Simulation summary

When the band of the bend of CH bonded to two C and Zr (mixed with the C-C stretch of CH bonded to two C and Zr; the 4th highest in wavenumber of 6 such; 2 modes per cell) at the reacting site after the step O-SiMe3* + ZrCp(NMe2)3 → O-Zr(C5H5)(NMe2)2* + SiMe3(NMe2) (earlier: SiMe3(NMe2) binds at O-H and loses NMe2 as HNMe2) on α-cristobalite SiO2(101) with 4.9 single silanols per nm² (1.6 nm² cell) is calculated with r2SCAN+rVV10 (remark: not checked against measurements; the product may have lower forms), the infrared intensity (per cell, field normal to the surface) is 76 km/mol.